Calculated properties

Compound, Symmetry, Method, Volume [Å^3/atom]
orthorhombic LiGaTeS, "Pna21, #33", r2SCAN+rVV10, 24.2